crystal & space group & case & method & remark & result \\
\hline
MgAl2TiO6 & R3 & uniaxial [0001] strain of -3.6% & r2SCAN & - & lowest zone-center optical phonon frequency (negative if imaginary) 263.4 cm⁻¹ \\
Ag2GeTe3 & Cm & - & r2SCAN & - & a 7.784 angstrom; lattice parameter b 13.23 angstrom; lattice parameter c 4.467 angstrom; ρ_calc 5.916 g/cm3; mean nearest-neighbour distance 2.666 angstrom; mean bond length at the Ge site for 4-fold coordination 2.661 angstrom \\
TiAgB & Cmcm & -1.2% biaxial strain in the (100) plane & r2SCAN & - & volume per atom 12.4 Å3/atom \\
VCuPd2 & I-4m2 & - & AM05 & - & total magnetic moment per atom 0.25 μ_B/atom \\
Zr2VMo & R-3m & - & rev-vdW-DF2 & - & density of states N(E) averaged over approximately EF ± 0.4 eV 1.382 states/eV per atom; largest atomic spin magnetic moment 1.792 Bohr magnetons \\
HfNbWC2 & R3m & - & PBEsol & - & density of states N(E) averaged over approximately EF ± 0.2 eV 0.296 states/eV per atom; Hill shear modulus 156.4 GPa; VRH Young's modulus 389.6 GPa; single-crystal elastic constant C11 473.7 GPa; single-crystal elastic constant C12 104.1 GPa; single-crystal elastic constant C13 167.5 GPa \\
MgAl5 & P-62m & on the lattice of MgGa5 & HSE06 & - & calculated band gap Eg 0.00 eV \\
Cd3ZnSe2Te2 & Amm2 & - & LDA & doubtful: it includes the strain energy of another functional's geometry & enthalpy of formation -0.42 eV per atom \\
Y3PtGa3Si2 & P-62m & - & HSE06 & - & density of states N(E) averaged over approximately EF ± 0.2 eV 0.357 states/eV per atom \\
CsMgZn3As3 & Pmm2 & - & HSE06 & - & calculated lowest direct bandgap 0.964 eV \\
MnFe2Si & Fm-3m & biaxial ε∥ = +0.8%, (110) plane & PBEsol+DMFT & - & maximum long-time d-shell magnetic moment in the paramagnetic phase 2.677 Bohr magnetons; max. instantaneous d moment 3.021 Bohr magnetons \\
In4Se3S & Cm & - & r²SCAN+D3(BJ) & - & volume per atom 28.8 Å3/atom \\
Ti4ZnSiC2 & P-6m2 & - & PBEsol & - & electron-phonon resistivity at 300 K 25.1 μΩ cm \\
Hg6SSe5 & P3m1 & - & PBEsol & without LO-TO splitting & maximum zone-center phonon frequency (no LO-TO splitting) 245 cm⁻¹ \\
Pd2CuSn4 & R-3m & biaxial ε∥ = +1.6%, (10-10) plane & MACE-MPA-0 (machine-learned potential) & - & volume per atom 21.8 Å3/atom \\
Ba3SrSn2S8 & C2 & - & PBEsol & - & lowest zone-center optical phonon frequency (negative if imaginary) 49.38 cm⁻¹; one-third of the trace of the high-frequency dielectric tensor 5.404; mean long-wavelength refractive index 2.325 \\